DFT results

MoZrTi$_2$O$_8$ (space group P422, tetragonal) (at 4.5 GPa) was studied in rMS-RPBEl, where its magnetic moment per atom equals 0.17 μB per atom.